According to PET-OMAD-S+D3(BJ) (machine-learned potential), LiSn₂I₅ (#5) (-1% uniaxial strain along [100]) has a volume per atom of 34 Å³ per atom.